Simulation summary

| compound | space group | theory | remark | result |
|---|---|---|---|---|
| GaMg$_2$SbN$_4$ | Pmn2$_1$ | HSE06 | - | calculated minimum vertical gap between the valence and conduction bands 2.64 eV |
| Ga$_2$Y$_4$O | P2$_1$/m | Boltzmann equation in r2SCAN | - | Wigner coherence term as a fraction of the total lattice thermal conductivity at 300 K (r2SCAN, Boltzmann transport) 6.46 %; r2SCAN BTE mode-averaged phonon linewidth normalized by frequency at 300 K 1.63 % |
| VCr$_2$Li$_3$O$_6$ | C2/m | r2SCAN+U | - | shear modulus 82 GPa; elastic modulus 205 GPa |
| MoMg$_3$O$_6$ | R3 | r2SCAN | - | volume per atom 10.4 Å3/atom |
| UO$_2$F$_2$ | R$\bar{3}$m | DEVSIM, from AMSET on HSE06's bands | - | on-state drain current per unit width of the n-channel device 21.1 μA/μm |
| Ga$_8$Co$_3$Y$_3$ | Immm | r2SCAN | - | shear modulus 65 GPa; elastic modulus 161 GPa |
| FeCu$_4$La$_4$BaO$_{13}$ | P4/m | Boltzmann equation in r2SCAN | without scattering by electrons or spins; metallic, and in good metals electrons carry most of the heat; the lattice part leaves out scattering by electrons, so may be too high | ratio of maximum to minimum directional lattice thermal conductivity at 300 K from the Boltzmann transport equation with the r2SCAN functional 1.98; minimum over directions of the lattice thermal conductivity κ$_l$ at 300 K from r2SCAN Boltzmann transport 2.05 W m⁻¹ K⁻¹; Tr(κ$_L$)/3 (r2SCAN, T = 300 K) 2.73 W m⁻¹ K⁻¹ |
| PdVTi$_2$ | P4/mmm | G0W0@r2SCAN | - | excited-electron lifetime at 2 eV from one-shot GW 4.1 fs; electron inelastic mean free path λ at 2 eV in the G0W0 approximation 0.7 nm; electron inelastic mean free path λ at 5 eV in the G0W0 approximation 0.5 nm; inelastic lifetime τ of 2 eV holes in the G0W0 approximation 3.1 fs; hot-hole inelastic mean free path λ$_h$ at 2 eV from one-shot GW 0.7 nm |
| RbC$_3$O$_3$ (201) surface | C2/m | r2SCAN+rVV10 | - | surface energy σ 0.17 J/m2 |
| ZnCu$_2$GeTeS$_3$ | P1 | r2SCAN | without LO-TO splitting | highest phonon wavenumber at q = 0 (without LO–TO splitting) 346 cm-1 |
| wurtz-stannite CdAg$_2$GeS$_4$ | - | perturbation theory (r2SCAN) | - | clamped-ion permittivity ε$_∞$ used for AMSET transport calculations 6.3 |
| InCdON | Pca2$_1$ | HSE06 | - | formation energy -0.48 eV/atom |